Calculated properties

We ran DD-PBE0 on HSE06 geometries on Al on Hf's site next to F on O's site in HfO2 [Pca21] (charge -1, spin 1/2, on the O site with 3 Hf at a mean 2.10 Å, about C1 symmetry, nucleus: Hf with 7 O at 2.05 to 2.23 Å, 3.42 Å from the atom with the most spin) (remark: this charge is never the stable one; the electron may be partly the host's own) and found that its net spin on the atom (in its Voronoi cell) is 0.020 electrons.